First-principles data

compound; space group; theory; remark; density of states N(E) averaged over approximately E_F ± 0.2 eV [states/eV per atom]
ZnSe (zinc selenide); No. 194; GGA-PBE; doubtful; 0.089